DFT results

We ran r2SCAN on Pd migration by the vacancy mechanism in Ti2AlC (space group P63/mmc) (on Al's site, paired with a vacancy of Al) (remark: not checked against measurements; activation energies built on it missed their lab check) and found that its Em in the (001) plane is 0.89 eV and its energy of the highest solute–vacancy exchange transition state above the lowest-energy solute–vacancy pair is 0.23 eV. When BCl₃ on α-Al₂O₃(0001) after chlorination, with terminal Cl at 5.1/nm² and bridging OH at 5.1/nm² (coverage 0.73 per nm², intact) is calculated with RPBE-D3//r2SCAN+rVV10 (remark: not checked against measurements), the ΔE_ads (negative means binding) is -0.21 eV. When a Cl atom (bonded to 2 Zn of the surface) of reacted SiHCl3 (split into Cl2HSi (on O) and Cl (on Zn)) on fluorinated wurtzite ZnO(101̄0) with 11.9 F per nm² (coverage 0.75 per nm²) is calculated with PBEsol ΔSCF on r2SCAN+rVV10 geometries (remark: not checked against measurements; the surface is metastable, as it has a lower form; other products may be lower), the Cl 2p3/2 core-level shift (CLS) from the line of Cl bound to Si in gas-phase SiHCl₃ is -1.02 eV. When the Bi-S pair (Bi_Ge–S_Ge) in α-germanium (at the measured lattice, charge 0, spin 1/2, about Cs symmetry, nucleus: Ge with 4 Ge at 2.45 Å, 6.15 Å from the atom with the most spin, mean of 2 alike) is calculated with r2SCAN on HSE06 geometries (remark: this charge is never the stable one; sensitive to the k-mesh; the isotropic part lacks core polarization), the ⁷³Ge isotropic HF parameter a is -16.4 MHz and the ⁷³Ge anisotropic hf coupling A_aniso (A∥ = A_iso + 2A_aniso) is -1.30 MHz. When the Ca-Nb pair (Ca_Hf–Nb_Hf) in monoclinic hafnium oxide (space group P2₁/c, No. 14) (in its lowest form at each charge) is calculated with HSE06 (remark: not checked against measurements), the lowest principal value of the elastic dipole tensor for q = -1, EF = E_VBM (positive = expansive) is 1.3 eV, the intermediate principal value of the elastic dipole tensor (positive = expansive) for charge state -1, Fermi level at the VBM is 4.6 eV and the largest elastic dipole eigenvalue at charge -1, Fermi energy at the valence-band maximum (positive if the lattice expands) is 9.4 eV. We ran HSE06 on r2SCAN geometries on an O atom (bonded to 3 Ga; 3.22 Å from the defect) at an O vacancy (charge +2; the missing O was bonded to 3 Ga; nearest metals Ga at 1.6 Å, Ga at 2.4 Å, Ga at 3.1 Å, In at 3.3 Å and Ga at 3.6 Å) in amorphous indium gallium oxide with an atomic In:Ga ratio of 1:5 (remark: such values missed their lab check; a learned potential made the glass; includes a lasting rearrangement of the glass) and found that its nuclear quadrupole coupling constant C_Q of ¹⁷O is 5.22 MHz. When polar o-HfO₂ with 6.25% of the cations replaced by Sr and 3.12% of the O sites left vacant as compensation (clamped to the polar phase's (111) plane at -2% biaxial strain, in its own lowest orientation, one quasi-random Hf30Sr2O62 cell) is calculated with PBEsol (remark: not checked against measurements), the pseudocubic lattice parameter, shortest axis is 4.997 Å, the intermediate axis length of the pseudocubic unit cell is 5.073 Å and the longest pseudocubic axis is 5.216 Å. We ran r2SCAN+rVV10 on the band of the umbrella of CH3 bonded to Si (3 modes per cell) at the reacting site before the step O-SiMe3* + SiH2(NEt2)2 → O-SiH2(NEt2)* + SiMe3(NEt2) (earlier: SiMe3(NMe2) binds at O-H and loses NMe2 as HNMe2) on α-cristobalite SiO₂(101) surface with 4.9 single silanol groups per nm² (1.6 nm² cell) (remark: such values missed their lab check in r2SCAN+rVV10) and found that its ν̃_harm of the band's lowest-wavenumber component is 1268 cm-1 and its upper end of the band's harmonic frequency range is 1279 cm-1.